Simulation summary

We ran r2SCAN on a Si interstitial defect (Si_i) in ordered Hf0.5Zr0.5O2 (space group Cmmm) and found that its d_NN(Si–O) at q = +4 is 1.65 angstrom, its d_NN(Si–O) at q = +2 is 1.67 angstrom, its d_NN(Si–O) at q = -2 is 1.80 angstrom and its d_NN(Si–Hf) at q = -4 is 2.52 angstrom.